Calculated properties

Task: estimate the HSE06 on r2SCAN geometries result for an In atom (bonded to 6 O at 2.12 to 2.23 Å) in InGaZnO$_4$ in a low-density amorphous state at 5.53 g/cm³ (melt-quench model no. 5, without defects) (remark: such values missed their lab check, which had only other elements; a learned potential made the glass).
Answer: ¹¹⁵In C_Q 147 MHz

Task: estimate the DFT-HSE06 result for the $\mathrm{Al_{Hf}}$-$\mathrm{H_{i}}$ complex in baddeleyite-type hafnia (charge +1, spin 1/2, about C1 symmetry, nucleus: O with 3 Hf at 2.13 to 2.20 Å, with the most spin) (remark: a lower, rearranged state exists).
Answer: smallest-magnitude principal value of the ¹⁷O hyperfine tensor 64.4 MHz, principal component of A(¹⁷O) with the second-largest magnitude 65.1 MHz, ¹⁷O HFC principal value A$_{ii}$ (greatest in magnitude) -285 MHz and core-polarization contribution to the ¹⁷O isotropic hyperfine coupling constant 99.9 MHz

Task: estimate the HSE06-D3(BJ)//r2SCAN+rVV10 result for the reaction O-H* + PCl3 → O-PCl2* + HCl on methyl-terminated amorphous SiO$_2$ with residual OH (2.8 Si-CH$_3$ and 1.4 OH per nm²), a model of SiOCH (1.45 nm² supercell) (remark: not checked against measurements; one patch of a glass that a learned potential made; the slab may have a lower form).
Answer: final-state energy with products adsorbed, relative to reactants at infinite separation -0.65 eV, reaction energy from the separated reactants to the separated products -0.34 eV and product desorption energy 0.31 eV